Computed values

r2SCAN meta-GGA run on Y7Zr8TiN16 [P-1], no spin finished: mass per unit volume = 6.54 g cm⁻³, energy of cohesion = 6.80 eV/atom, total DOS at the Fermi energy = 0.264 per eV per atom
r2SCAN+rVV10 run on ZnAg2SiS4 [I-4], (112) facet finished: surface energy = 0.71 J/m2
r2SCAN meta-GGA run on AgCu7 [Pmmm], interstitial cobalt finished: relaxation volume Ω_rel of an interstitial cobalt atom = 23.6 Å^3, change in total magnetization of the cell upon insertion of one Co atom = 1.92 μ_B
r2SCAN meta-GGA run on Ti2Ge [P63/mmc] finished: largest local moment = 0.42 μ_B, magnetisation μ_0M = 0.00 T, modulus of the electron spin polarization P(E_F) = 0.00 %, energy change from FM to the most stable non-FM ordering = -8 meV per magnetic atom
r2SCAN meta-GGA run on Zr48Si15Bi [P1] finished: net spin moment = 0.00 Bohr magnetons per atom
r2SCAN meta-GGA run on Be2MgN2 [P-3m1], neutral nitrogen vacancy, N-rich conditions finished: ΔE_f = 6.57 eV
r2SCAN meta-GGA run on PdBe3 [I4/mmm], (213) surface finished: surface energy = 2.01 J/m2
r2SCAN meta-GGA run on Zr16Al4CN12 [P63mc], ISPIN = 1 finished: cell volume per atom = 13.9 Å³ per atom
HSE06 hybrid DFT run on AlGaBaO4 [C2] finished: calculated min. direct gap = 5.35 eV, calculated band gap in the presence of spin-orbit coupling = 5.35 eV
the study of a defect in HSE06 (with r2SCAN's lattice and size correction) run on ceria (CeO2), substitutional lanthanum on the cerium site finished: HSE06 donor charge transition level below the conduction band minimum = 2.56 eV, HSE06 defect acceptor level above the VBM = 0.95 eV, depth of the deepest CTL from the closest band edge (HSE06 hybrid functional) = 0.95 eV
r2SCAN, against HSE06's band edges run on Hf3Sr2O8 [C2/m], interstitial nickel finished: defect donor level below the conduction band edge = 2.11 eV, depth ΔE of the deepest defect level from the closer of E_c and E_v = 2.73 eV
r2SCAN meta-GGA run on B8 BaO finished: Wulff shape elongation = 1.01, Wulff shape flatness = 1, dominant facet family's share of the equilibrium crystal shape (ECS) area = 42 %, mean specific surface energy of the Wulff polyhedron = 0.68 J/m2, 5 nm particle formation energy = -2.636 eV/atom, sphericity (Wulff construction) = 0.96
r2SCAN+rVV10 run on ZnEu2Na [P4/mmm] finished: net spin moment = 0.00 Bohr magnetons per atom
HSE06 hybrid DFT run on Ga12BaO19 [P63mc] finished: enthalpy of formation = -2.03 eV/atom
r2SCAN meta-GGA run on Mn2B3 [Cmcm], no spin finished: enthalpy of formation = -0.11 eV/atom
r2SCAN meta-GGA run on CrGe2 [P6222] finished: mass per unit volume = 7.12 g cm⁻³, energy above the convex hull of competing phases = 188 meV atom⁻¹, energy of cohesion = 3.57 eV/atom, total DOS at the Fermi energy = 0.45 per eV per atom